DFT results

With SevenNet-0 (machine-learned potential), we obtain for tetragonal AlLa$_{2}$O$_{6}$Sc (space group P4/mcc) a ΔH$_{f}$ of -3.41 eV atom⁻¹.
Calculations on WMo (space group R-3m) with DFT-PBE yield an atomic volume of 16.4 A^3/atom.
Calculations on CdZnSe2 (space group P-4m2) with DFT-PBEsol yield a ΔH$_{f}$ of -0.60 eV atom⁻¹.
Calculations on trigonal CdFMgN (space group P3m1) (at 6 GPa) with DFT (LDA) (remark: without LO-TO splitting) yield a highest optical phonon frequency at Γ of 590 cm⁻¹.
Calculations on Pt1 Ru1 Si2 Zr1 (space group I-4m2) with DFT-PBE yield a D(E) averaged from about 0.2 eV below to about 0.2 eV above E$_{F}$ of 0.385 states/eV per atom, a VRH shear modulus G of 92.75 GPa, a polycrystalline Young's modulus (Hill) of 239.8 GPa, an elastic modulus C$_{11}$ of 310.0 GPa, an elastic modulus C$_{12}$ of 140.5 GPa and an elastic modulus C$_{13}$ of 123.8 GPa.
With MACE-MPA-0+D3(BJ) (machine-learned potential), we obtain for rhombohedral AlO$_{3}$Sc (space group R32) (-0.75% biaxial strain in the (11-20) plane) a strain energy per atom of 1.270 meV per atom and a ⟨σ$_{∥}$⟩ (tension positive) of -2.710 GPa.
Calculations on InGa2AsSb2 (space group I-4m2) (+1% uniaxial strain along [100]) with SevenNet-l3i5+D3(BJ) (machine-learned potential) yield a strain energy per atom of 0.411 meV per atom and a uniaxial stress (tension positive) of 0.463 GPa.
With DFT-r2SCAN, we obtain for monoclinic ordered Ge$_{1.5}$Sn$_{1.5}$N$_{4}$ (space group Pm) an average nearest-neighbor distance at the 4-coordinate Sn site of 2.010 Å.
Calculations on tetragonal CHf$_{5}$N$_{4}$ (space group I4/m) with MACE-MPA-0 (machine-learned potential) yield a K$_{0}$ of 292 GPa.
With DFT-PBE, we obtain for alpha-Al a K$_{0}$ of 78 GPa. In experiments on it, the bulk modulus is 75 GPa (pure, soft).
With DFT-r2SCAN, we obtain for In3ScN4 (space group P3m1) an atomic volume of 15.3 A^3/atom.
With DFT-HSE06, we obtain for rhombohedral ordered Y$_{3}$Sc$_{0.5}$In$_{0.5}$N$_{4}$ (space group R$\bar{3}$m) a computed E$_{g}$^dir of 1.875 eV.
With DFT-r2SCAN, we obtain for monoclinic Ge$_{4}$HfO$_{8}$Sn (space group P2/m) an average nearest-neighbor distance at the 6-coordinate Ge site of 2.507 Å.
Calculations on orthorhombic TaW (space group Cmmm) with DFT-PBE yield a D(E) averaged from about 0.2 eV below to about 0.2 eV above E$_{F}$ of 0.762 states/eV per atom, an average band velocity magnitude at E$_{F}$ of 6.293 10⁵ m/s and a ΔE relative to P2/m of -9.62 meV per atom.
Calculations on BaAl4 (space group I4/mmm) with SevenNet-l3i5 (machine-learned potential) yield an atomic volume of 23.8 A^3/atom.
With AM05, we obtain for GeFe2O4 (space group I-42m) (remark: not the ground state; doubtful: it relaxed to a cell whose proportions differ from the given one's by over 8%) a ΔH$_{f}$ of -1.03 eV atom⁻¹.